Calculated properties

second transition state in the aqueous cleavage of the Si-O bond of SiF3-OAs(OH)2 (a cluster model of arsenic-doped oxide) by OH⁻, 3 further explicit waters, etchant at 1 mol/L, associative path; at this point: Si-O forms; ωB97M-V/SMD//B3LYP-D4; Si(central)–O(leaving) Wiberg index 0.62; IAO-derived charge of the silicon center 1.97 e; IAO charge on the leaving O -0.95 e; Wiberg index for the partially formed Si-O bond 0.06